DFT results

1. GaAlBSb3 (C2221, no. 20): WC hole mass (harmonic mean over directions) 0.108 m_e
2. TiGeSi2N4O2 (P1): PBEsol (remark: doubtful) hole mass (harmonic mean over directions) 3.129 m_e
3. WMoTe4 (P-6m2), -2.25% biaxial strain in the (0001) plane: GLLB-SC hole mass (harmonic mean over directions) 0.562 m_e
4. LiAuCl2 (lithium gold chloride) (R-3m, no. 166): r2SCAN+D3(BJ) hole mass (harmonic mean over directions) 0.891 m_e
5. Ba2TiPbO6 (barium titanium lead oxide) (P4/mmm, no. 123): AM05 hole mass (harmonic mean over directions) 1.252 m_e
6. Ga2Te5 (I4/m): rev-vdW-DF2 hole mass (harmonic mean over directions) 0.322 m_e
7. Na2GeO3 (Cmc21, no. 36), +3% biaxial strain parallel to (001), zero out-of-plane strain: GLLB-SC (remark: doubtful) hole mass (harmonic mean over directions) 4.229 m_e
8. ordered GaP0.5As0.5 (P3m1, no. 156), uniaxial [0001] strain of +0.8%: LDA hole mass (harmonic mean over directions) 0.169 m_e, energy relative to the unstrained cell 0.657 meV/atom, uniaxial stress, positive in tension 1.362 GPa
9. Sn2CO6 (C222): revPBE (remark: doubtful) hole mass (harmonic mean over directions) 5.284 m_e
10. ferroelectric LiTaO3 (R3c): PBE (remark: doubtful: the k-points may have missed a band edge, or a crossing of bands) hole mass (harmonic mean over directions) 1.892 m_e
11. Y2O2Te (I4/mmm, no. 139), +2% biaxial strain parallel to (001), zero out-of-plane strain: PBE hole mass (harmonic mean over directions) 0.433 m_e
12. Al3As2Sb (P3m1), -1% biaxial strain in the (0001) plane: PBEsol hole mass (harmonic mean over directions) 0.271 m_e, energy relative to the unstrained cell 2.294 meV/atom, mean in-plane stress, positive in tension -1.455 GPa
13. Pb2SnTiO6 (lead tin titanium oxide) (Amm2, no. 38): PBE+U (remark: doubtful) hole mass (harmonic mean over directions) 0.698 m_e
14. Y2InGaO6 (P-6m2), +3% biaxial strain in the (0001) plane: PBEsol hole mass (harmonic mean over directions) 1.045 m_e, energy relative to the unstrained cell 14.38 meV/atom, mean in-plane stress, positive in tension 5.611 GPa
15. BaCu2SnSe4 (Ama2), -2% biaxial strain in the (001) plane: PBE (remark: doubtful) hole mass (harmonic mean over directions) 1.188 m_e
16. Sr3ZrHfTiO9 (Amm2, no. 38), -0.75% biaxial strain parallel to (100): LDA hole mass (harmonic mean over directions) 1.331 m_e, energy relative to the unstrained cell 1.966 meV/atom, mean in-plane stress, positive in tension -3.004 GPa